DFT results

Formula	Symmetry	System	Functional	Remark	Anisotropic component (A∥ − A_iso)/2 of the ⁹¹Zr hyperfine tensor [MHz]
monoclinic ZrO₂	P2₁/c	tantalum–calcium complex (Ta_{Zr}–Ca_{Zr}), charge 0, spin 1/2, about C1 symmetry, nucleus: Zr with 7 O at 2.07 to 2.22 Å, 2.22 Å from the atom with the most spin	r²SCAN on HSE06 geometries	this charge is never the stable one; the isotropic part lacks core polarization; in a test radical the isotropic part was over 25% off the all-electron value	0.39
HfZrO4	Pc	Al on Hf's site next to W on Hf's site, polar orthorhombic phase, Hf and Zr in alternate (001) planes, charge -1, spin 1, about C1 symmetry, nucleus: Zr with 7 O at 2.02 to 2.34 Å, 3.41 Å from the atom with the most spin	PBEsol on HSE06 geometries	hardly checked against measurements for such a metal; the isotropic part lacks core polarization	0.22